Simulation summary

Calculations on B6As5Sb (Pm) (-3% biaxial strain in the (100) plane) with PBEsol+D3(BJ) yield a computed E_gap of 0.43 eV.
Calculations on Au3Sn (I4/mmm, no. 139) with DFT-HSE06 yield a computed E_gap of 0.00 eV.
Calculations on Pt3CoGe4 (Pm, no. 6) with r²SCAN+rVV10 yield a computed E_gap of 0.00 eV.
Calculations on Ti3SiC4 (P-6m2, no. 187) with PBEsol+DMFT yield a computed E_gap of 0.00 eV.